Calculated properties

At the LDA level, Zr2CSi [Pmmn] shows a density of states within about 0.2 eV of the Fermi level of 0.277 states/eV per atom. According to PBE+D3(BJ), NiSbTe4 [P2/m] (+0.8% uniaxial strain along [100]) has a density of states within about 0.2 eV of the Fermi level of 0.596 states/eV per atom. According to r2SCAN, a sheet of SnTiS2Se2 has a density of states within about 0.2 eV of the Fermi level of 0.178 states/eV per atom. At the PBE level, Cu4Cl3Br [P4/mmm] (remark: doubtful) shows a density of states within about 0.2 eV of the Fermi level of 0.051 states/eV per atom. According to r2SCAN, TiWGe [P-62m] (-0.5% biaxial strain in the (11-20) plane) has a density of states within about 0.2 eV of the Fermi level of 0.759 states/eV per atom, an energy relative to the unstrained cell of 0.714 meV/atom and a mean in-plane stress, positive in tension of -1.270 GPa. At the PW91+SOC level, Sn2AuCu3Ag2 [Pm] shows a density of states within about 0.2 eV of the Fermi level of 0.267 states/eV per atom. According to revPBE, InAgO2 [R3m] (remark: doubtful) has a density of states within about 0.2 eV of the Fermi level of 0.029 states/eV per atom. At the r2SCAN+D4 level, fluorite-type In2Au shows a density of states within about 0.2 eV of the Fermi level of 0.332 states/eV per atom, a mean Fermi velocity of 11.97 10⁵ m/s, a shear modulus (Hill average) of 22.90 GPa, a Young's modulus (Hill average) of 62.17 GPa, an elastic constant C11 of 97.49 GPa and an elastic constant C12 of 60.20 GPa.